Crystal	System	Method	Remark	Stable charge state at the VBM of amorphous InGaZnO$_{4}$ [e]	Stable charge state at the CBM of amorphous InGaZnO$_{4}$ [e]
V_O + N near the interface of a-SiO$_{2}$ on a-InGaZnO$_{4}$ (model 2)	a-SiO$_{2}$ side of interface 1, d = 5.7 Å	TASK	one site in one model; shallow levels aren't counted	0.00	-1
an O vacancy with added 2 H near the interface of amorphous Al2O3 on amorphous InGaZnO4	0.4 Å into the amorphous Al2O3 from interface 2	TASK	one site in one model; shallow levels aren't counted; the passivant doesn't stay bonded at the defect; includes a wider rearrangement of the stack	4	2